Calculated properties

compound	symmetry	system	theory	remark	result
monoclinic KAuI4O12	C2	missing Au atom	r²SCAN with HSE06 band edges	further charges may be stable	unpaired electron count at charge +3 0.00; unpaired electron count at charge +1 2; unpaired electron count at charge -1 0.00; unpaired electron count at charge -3 0.00
half-Heusler PtGdSb(111)	-	Sb termination above Pt and, on the other side, Gd termination above Pt	DFT-r2SCAN	-	surface energy averaged over both terminations 1.44 J m-2; mean tensile surface stress averaged over in-plane directions 1.0 N/m